Relaxed structures from a DFT study of the reaction Cl* + H* → HCl(g) (recombinative desorption) at an adatom and the nearest rest atom (N-H and In-Cl) on otherwise H-covered InN(0001)-2×2 with N adatoms

They can include metastable forms and reference structures, such as a clean host or a free molecule. Learned potentials proposed many of the starting structures, and made any amorphous part.

A slab (B3ClF9H14In48N51), relaxed in r2SCAN+rVV10 with the first 45 atoms held:
126
Lattice="12.2549 0 0 -6.1275 10.6131 0 0 0 27.5" pbc="T T F"
F 3.507 1.156 6
F 9.5 2.459 6
F -0.753 3.46 6
F -2.62 4.693 6
F 3.373 5.997 6
F 5.375 6.998 6
F 3.507 8.231 6
F -2.754 9.535 6
F -0.753 10.536 6
B 4.085 0 6.457
B -2.042 3.538 6.457
B 4.085 7.075 6.457
H 10.213 0 6.987
H 1.021 1.769 6.987
H 7.149 1.769 6.987
H 4.085 3.538 6.987
H 1.021 5.307 6.987
H 7.149 5.307 6.987
H -2.043 7.075 6.987
H -5.106 8.844 6.987
H 1.021 8.844 6.987
N 4.085 0 7.997
N 10.213 0 7.997
N 1.021 1.769 7.997
N 7.149 1.769 7.997
N -2.042 3.538 7.997
N 4.085 3.538 7.997
N 1.021 5.307 7.997
N 7.149 5.307 7.997
N -2.043 7.075 7.997
N 4.085 7.075 7.997
N -5.106 8.844 7.997
N 1.021 8.844 7.997
In 2.042 0 8.685
In 8.17 0 8.685
In -1.021 1.769 8.685
In 5.106 1.769 8.685
In 2.042 3.538 8.685
In 8.17 3.538 8.685
In -1.021 5.307 8.685
In 5.106 5.307 8.685
In -4.085 7.075 8.685
In 2.042 7.075 8.685
In -1.021 8.844 8.685
In 5.106 8.844 8.685
N 8.175 0.013 10.835
N 5.113 1.776 10.833
N 11.222 1.76 10.85
N 8.166 3.523 10.846
N 2.05 3.551 10.839
N -1.019 5.317 10.833
N 5.096 5.3 10.846
N -4.076 7.086 10.835
N 2.042 7.063 10.846
N -1.032 8.833 10.846
N 5.109 8.85 10.833
N -4.087 10.598 10.85
In 4.098 0.013 11.542
In 1.021 1.768 11.512
In -2.037 3.555 11.542
In 7.148 5.305 11.509
In 1.021 8.843 11.509
In 7.132 1.769 11.578
In 4.098 3.524 11.569
In 1.002 5.311 11.569
In -2.034 7.061 11.578
In 4.092 7.088 11.552
In 7.129 8.84 11.569
In 4.091 10.595 11.569
N 1.023 1.772 13.645
N 7.15 5.309 13.634
N 1.023 8.847 13.633
N 4.115 0.035 13.712
N 7.113 1.768 13.74
N 4.112 3.507 13.729
N -2.027 3.581 13.712
N 0.98 5.315 13.729
N -2.025 7.044 13.74
N 4.105 7.11 13.723
N 7.108 8.836 13.729
N 4.098 10.574 13.729
In 2.047 0.001 14.328
In -1.022 1.773 14.328
In 2.043 3.538 14.338
In 8.161 3.559 14.363
In 5.129 5.312 14.363
In 2.035 7.098 14.362
In 8.159 7.055 14.372
In -0.998 8.848 14.363
In 2.03 10.594 14.372
In 5.105 1.767 14.574
In -1.022 5.305 14.576
In 5.105 8.843 14.576
N 2.034 0.022 16.45
N -0.998 1.772 16.45
N 2.031 3.517 16.459
N 8.146 3.588 16.478
N 5.162 5.307 16.478
N 8.141 7.029 16.486
N 2.016 7.124 16.478
N -0.966 8.849 16.478
N 2.017 10.565 16.486
N 5.104 1.771 16.906
N -1.018 5.305 16.906
N 5.109 8.85 16.906
In 1.021 1.768 17.09
In 10.132 0.144 17.325
In 7.316 1.772 17.308
In 10.131 3.4 17.325
In 4.007 3.682 17.324
In 1.186 5.311 17.323
In 7.148 5.306 17.308
In 4.004 6.935 17.309
In -2.123 7.222 17.308
In -4.941 8.846 17.324
In 1.021 8.844 17.308
In -2.121 10.474 17.325
N 9.193 1.773 18.553
N 3.066 5.312 18.553
N -3.06 8.848 18.553
H 7.144 5.298 19.065
H 1.017 8.835 19.065
Cl 1.013 1.747 19.518
H 9.216 1.774 19.572
H 3.056 5.295 19.572
H -3.071 8.868 19.572
